DFT results

We ran DD-RSH-CAM on P on the Hf site in triclinic ordered Hf$_{0.5}$Zr$_{0.5}$O$_2$ (space group P-1) (an ordered alloy) and found that its P–O nearest-neighbour bond length for charge +1 is 1.51 Å, its distance of the P atom from the lattice site, charge +1 is 0.70 Å, its P–O nearest-neighbour bond length for charge -1 is 1.61 Å and its distance of the P atom from the lattice site, charge -1 is 0.63 Å.